Q: What does r²SCAN give for Al₃C₄Zr₂ (P6₃/mmc, hexagonal)?
A: The elastic constant (C11) is 425 GPa, the elastic constant (C12) is 115 GPa, the elastic constant (C13) is 91.9 GPa, the elastic constant (C33) is 368 GPa and the elastic constant (C44) is 176 GPa.

Task: estimate the r²SCAN result for Cu₇Sc₂ (R-3m, rhombohedral).
Answer: elastic constant (C11) 197 GPa, elastic constant (C12) 97.4 GPa, elastic constant (C13) 87.6 GPa, elastic constant (C33) 217 GPa, elastic constant (C44) 44.2 GPa and elastic constant (C14) 3.4 GPa

Task: estimate the r²SCAN+rVV10 result for DyIS (Pmmn, orthorhombic).
Answer: elastic constant (C11) 66.3 GPa, elastic constant (C12) 18.7 GPa, elastic constant (C13) 9.0 GPa, elastic constant (C22) 97.5 GPa, elastic constant (C23) 13.7 GPa and elastic constant (C33) 16.0 GPa

Q: What does r²SCAN+rVV10 give for Ba₂Sb₂Sr (P2₁/c, monoclinic)?
A: The elastic constant (C11) is 40.8 GPa, the elastic constant (C12) is 19.4 GPa, the elastic constant (C13) is 11.6 GPa, the elastic constant (C22) is 49.1 GPa, the elastic constant (C23) is 24.6 GPa and the elastic constant (C33) is 42.8 GPa.

Q: What does r²SCAN give for Ni₂P₃V (Pmc2₁, orthorhombic)?
A: The elastic constant (C44) is 95.1 GPa, the elastic constant (C55) is 114 GPa and the elastic constant (C66) is 99.9 GPa.

Q: What does r²SCAN give for FeN₃Sr₃ (Cmcm, orthorhombic)?
A: The elastic constant (C11) is 130 GPa, the elastic constant (C12) is 43.0 GPa, the elastic constant (C13) is 44.5 GPa, the elastic constant (C22) is 148 GPa, the elastic constant (C23) is 39.0 GPa and the elastic constant (C33) is 159 GPa.

Q: What does r²SCAN+U give for GdO₃V (P-1, triclinic)?
A: The elastic constant (C24) is -10.0 GPa, the elastic constant (C25) is -16.2 GPa, the elastic constant (C26) is 2.1 GPa, the elastic constant (C34) is -3.7 GPa, the elastic constant (C35) is -6.6 GPa and the elastic constant (C36) is -0.7 GPa.

Task: estimate the r²SCAN result for ScFe2RuC (P4/mmm).
Answer: elastic constant (C11) 322 GPa, elastic constant (C12) 87.9 GPa, elastic constant (C13) 88.7 GPa, elastic constant (C33) 409 GPa, elastic constant (C44) 64.2 GPa and elastic constant (C66) 86.3 GPa